## free-standing (101) slab of polar orthorhombic (Pca21) ZrO2 with 8 cation layers, polar axis c, at +3% biaxial strain, with 1 × (OH⁻ added on the positive face and H⁺ added on the negative face) per 39 Å² cell
r2SCAN+rVV10 results
remark: not checked against measurements
σ11 for bulk material strained to match the film (axis 1 along the 5.21 Å in-plane cell edge, tension positive): 11.00 GPa
bulk in-plane stress normal to the 5.21 Å cell axis at the film's strain (negative if compressive): 6.55 GPa
magnitude of the in-plane shearing stress parallel to the cell's 5.21 Å side in a bulk crystal under identical strain: 0.04 GPa
longitudinal surface stress along the 5.21 Å edge of the surface cell (negative if compressive): -2.03 N/m
diagonal component of the surface stress tensor perpendicular to the 5.21 Å lattice vector (tension taken as positive): 2.57 N/m
magnitude of the shear component of the surface stress along the 5.21 Å axis: 0.46 N/m

## nucleophilic cleavage of the Ge–H bond in GeH(GeH3)F–H (a cluster model for Ge) by the F⁻ anion in aqueous media, 3 further explicit waters, etchant at 1 mol/L, associative path
ωB97M-V/C-PCM//B3LYP-D4 results
remark: this method missed its lab check
G(reactant complex) − G(separated reactants) at 25 °C: 47.5 kJ/mol
Gibbs energy of the addition intermediate at 25 °C measured from the isolated reactants: 8.0 kJ/mol
ΔG_TS2 (Ge-H breaking + H transfer, T = 25 °C, relative to the free reactants): 161.0 kJ/mol
ΔG of the product complex vs. separated reactants (25 °C): -14.3 kJ/mol

## polar orthorhombic HfO2 (space group Pca2₁), (101) film at -3% biaxial strain, lowest unconstrained path found for polarization reversal in 32 formula units
PBEsol results
remark: not checked against measurements; the path passes a structure below both polar states; the saddle is unconfirmed; its saddle is one of uniform reversal
energy barrier for polarization reversal: 28.3 meV per formula unit

## 4H-silicon carbide (P6_3mc, hexagonal), carbon interstitial paired with phosphorus on the silicon site, 4H polytype, charge 0, spin 1/2, on the hexagonal site of Si, about Cs symmetry, nucleus: C with 1 C at 1.40 Å and 3 Si at 1.83 to 1.88 Å, 1.4 Å from the atom with the most spin
r2SCAN on HSE06 geometries results
remark: in a test radical the isotropic part was over 25% off the all-electron value
isotropic HFCC for ¹³C: 3.82 MHz
¹³C anisotropic hyperfine parameter b (A∥ = a + 2b): 11.8 MHz